First-principles data

Bi4In2S9(0001) slab (space group P-3c1, no. 165), outermost layer Bi, subsurface 3 S and In, from the bulk band edges
functional: HSE06
conduction band minimum below the vacuum level: 3.65 eV